Calculated properties

PBE with independent particles and HSE06's gap, at 589 nm gives Ba3Er4O9 [No. 146] (gap: HSE06, wavelength: 589, thickness: 500) (remark: 4f levels left out) a refractive index n at 589 nm (below the direct band gap) of 2.01 and a Δn at 589 nm (for hν < direct Eg) of 0.025.
r2SCAN with independent particles and HSE06's gap, at 589 nm predicts that K2SnGe2O7 [C2/c] (gap: HSE06, wavelength: 589, thickness: 500) has a refractive index n at 589 nm (below the direct band gap) of 1.76 and a Δn at 589 nm (for hν < direct Eg) of 0.030.
r2SCAN+rVV10 with independent particles and G0W0's gap, at 589 nm gives beta-NaFeO2-type lithium thiogallate (gap: G0W0, wavelength: 589, thickness: 500) a refractive index n at 589 nm (below the direct band gap) of 2.15 and a Δn at 589 nm (for hν < direct Eg) of 0.016.
r2SCAN with independent particles and HSE06's gap, at 589 nm gives SrPb2TeO6 [No. 148] (gap: HSE06, wavelength: 589, thickness: 500) a refractive index n at 589 nm (below the direct band gap) of 2.19 and a Δn at 589 nm (for hν < direct Eg) of 0.043.
r2SCAN with independent particles and HSE06's gap, at 589 nm gives Na2MgF4 [No. 55] (gap: HSE06, wavelength: 589, thickness: 500) a refractive index n at 589 nm (below the direct band gap) of 1.35 and a Δn at 589 nm (for hν < direct Eg) of 0.005.
r2SCAN with independent particles and G0W0's gap, at 589 nm predicts that K2MgCdBr6 [No. 31] (gap: G0W0, wavelength: 589, thickness: 500) has a refractive index n at 589 nm (below the direct band gap) of 1.76 and a Δn at 589 nm (for hν < direct Eg) of 0.005.
r2SCAN with independent particles and HSE06's gap, at 589 nm gives Rb2KMoF6 [Fm-3m] (gap: HSE06, wavelength: 589, thickness: 500) a refractive index n at 589 nm (below the direct band gap) of 1.48 and a Δn at 589 nm (for hν < direct Eg) of 0.000.
r2SCAN with independent particles and HSE06's gap, at 589 nm predicts that K2Cu2TiSe4 [No. 16] (gap: HSE06, wavelength: 589, thickness: 500) has a refractive index n at 589 nm (below the direct band gap) of 2.83 and a Δn at 589 nm (for hν < direct Eg) of 0.480.
r2SCAN+rVV10 with independent particles and HSE06's gap, at 589 nm gives IrPS [No. 29] (gap: HSE06, wavelength: 589, thickness: 500) a refractive index n at 589 nm (below the direct band gap) of 3.71 and a Δn at 589 nm (for hν < direct Eg) of 0.024.
r2SCAN with independent particles and HSE06's gap, at 589 nm gives calcium carbonate [No. 154] (gap: HSE06, wavelength: 589, thickness: 500) a refractive index n at 589 nm (below the direct band gap) of 1.65 and a Δn at 589 nm (for hν < direct Eg) of 0.123.
r2SCAN+rVV10 with independent particles and HSE06's gap, at 589 nm gives K5As2O4(N3)3 [P1] (gap: HSE06, wavelength: 589, thickness: 500) a refractive index n at 589 nm (below the direct band gap) of 1.78 and a Δn at 589 nm (for hν < direct Eg) of 0.541.
r2SCAN with independent particles and HSE06's gap, at 589 nm predicts that CsNa2BP2 [No. 139] (gap: HSE06, wavelength: 589, thickness: 500) has a refractive index n at 589 nm (below the direct band gap) of 2.45 and a Δn at 589 nm (for hν < direct Eg) of 0.991.
r2SCAN+rVV10 with independent particles and G0W0's gap, at 589 nm gives CdSnSeBr2 [Cmcm] (gap: G0W0, wavelength: 589, thickness: 500) a refractive index n at 589 nm (below the direct band gap) of 2.54 and a Δn at 589 nm (for hν < direct Eg) of 0.091.
r2SCAN+rVV10 with independent particles and HSE06's gap, at 589 nm gives Na6MgSe3S [No. 186] (gap: HSE06, wavelength: 589, thickness: 500) a refractive index n at 589 nm (below the direct band gap) of 2.05 and a Δn at 589 nm (for hν < direct Eg) of 0.015.
r2SCAN+rVV10 with independent particles and G0W0's gap, at 589 nm predicts that Sr2BN2Cl [No. 62] (gap: G0W0, wavelength: 589, thickness: 500) has a refractive index n at 589 nm (below the direct band gap) of 1.83 and a Δn at 589 nm (for hν < direct Eg) of 0.127.
r2SCAN+rVV10 with independent particles and HSE06's gap, at 589 nm predicts that TeOF2 [No. 76] (gap: HSE06, wavelength: 589, thickness: 500) has a refractive index n at 589 nm (below the direct band gap) of 1.85 and a Δn at 589 nm (for hν < direct Eg) of 0.014.
r2SCAN+rVV10 with independent particles and G0W0's gap, at 589 nm gives Rb2Ac2SeS3 [No. 6] (gap: G0W0, wavelength: 589, thickness: 500) a refractive index n at 589 nm (below the direct band gap) of 2.07 and a Δn at 589 nm (for hν < direct Eg) of 0.090.
r2SCAN+U with independent particles and HSE06's gap, at 589 nm gives LiCoFeO3 [No. 12] (gap: HSE06, wavelength: 589, thickness: 500) a refractive index n at 589 nm (below the direct band gap) of 2.31 and a Δn at 589 nm (for hν < direct Eg) of 0.104.
r2SCAN with independent particles and HSE06's gap, at 589 nm predicts that Rb3InV2O8 [No. 164] (gap: HSE06, wavelength: 589, thickness: 500) has a refractive index n at 589 nm (below the direct band gap) of 1.88 and a Δn at 589 nm (for hν < direct Eg) of 0.052.
r2SCAN+rVV10 with independent particles and HSE06's gap, at 589 nm predicts that arsenic trioxide [No. 43] (gap: HSE06, wavelength: 589, thickness: 500) has a refractive index n at 589 nm (below the direct band gap) of 1.99 and a Δn at 589 nm (for hν < direct Eg) of 0.096.
r2SCAN+rVV10 with independent particles and G0W0's gap, at 589 nm gives Ag2In2GeS6 [No. 9] (gap: G0W0, wavelength: 589, thickness: 500) a refractive index n at 589 nm (below the direct band gap) of 2.58 and a Δn at 589 nm (for hν < direct Eg) of 0.049.
r2SCAN with independent particles and HSE06's gap, at 589 nm predicts that NaTl2LuF6 [No. 12] (gap: HSE06, wavelength: 589, thickness: 500) has a refractive index n at 589 nm (below the direct band gap) of 1.74 and a Δn at 589 nm (for hν < direct Eg) of 0.002.
r2SCAN+U with independent particles and HSE06's gap, at 589 nm predicts that V2SiO4 [No. 227] (gap: HSE06, wavelength: 589, thickness: 500) has a refractive index n at 589 nm (below the direct band gap) of 2.13 and a Δn at 589 nm (for hν < direct Eg) of 0.022.
r2SCAN+rVV10 with independent particles and HSE06's gap, at 589 nm predicts that NbSiCl8 [No. 12] (gap: HSE06, wavelength: 589, thickness: 500) has a refractive index n at 589 nm (below the direct band gap) of 2.04 and a Δn at 589 nm (for hν < direct Eg) of 0.325.
r2SCAN with independent particles and HSE06's gap, at 589 nm gives K2HfS3 [C2/m] (gap: HSE06, wavelength: 589, thickness: 500) a refractive index n at 589 nm (below the direct band gap) of 2.35 and a Δn at 589 nm (for hν < direct Eg) of 0.108.
r2SCAN+rVV10 with independent particles and HSE06's gap, at 589 nm gives TlCaI3 [No. 63] (gap: HSE06, wavelength: 589, thickness: 500) a refractive index n at 589 nm (below the direct band gap) of 2.23 and a Δn at 589 nm (for hν < direct Eg) of 0.025.
r2SCAN+D4 with independent particles and HSE06's gap, at 589 nm gives WSb2O6 [No. 42] (gap: HSE06, wavelength: 589, thickness: 500) a refractive index n at 589 nm (below the direct band gap) of 2.33 and a Δn at 589 nm (for hν < direct Eg) of 0.093.
r2SCAN+rVV10 with independent particles and HSE06's gap, at 589 nm predicts that K3Ca2Y3Se8 [No. 6] (gap: HSE06, wavelength: 589, thickness: 500) has a refractive index n at 589 nm (below the direct band gap) of 2.41 and a Δn at 589 nm (for hν < direct Eg) of 0.090.
r2SCAN with independent particles and HSE06's gap, at 589 nm gives Na3LuSnO5 [C2/m] (gap: HSE06, wavelength: 589, thickness: 500) a refractive index n at 589 nm (below the direct band gap) of 1.82 and a Δn at 589 nm (for hν < direct Eg) of 0.074.
r2SCAN with independent particles and HSE06's gap, at 589 nm gives K5Th2F13 [No. 38] (gap: HSE06, wavelength: 589, thickness: 500) a refractive index n at 589 nm (below the direct band gap) of 1.49 and a Δn at 589 nm (for hν < direct Eg) of 0.003.
r2SCAN+rVV10 with independent particles and G0W0's gap, at 589 nm predicts that YIn3Cl6 [P21] (gap: G0W0, wavelength: 589, thickness: 500) has a refractive index n at 589 nm (below the direct band gap) of 2.02 and a Δn at 589 nm (for hν < direct Eg) of 0.081.
r2SCAN with independent particles and HSE06's gap, at 589 nm gives Cs3TlMo2O8 [No. 164] (gap: HSE06, wavelength: 589, thickness: 500) a refractive index n at 589 nm (below the direct band gap) of 1.86 and a Δn at 589 nm (for hν < direct Eg) of 0.025.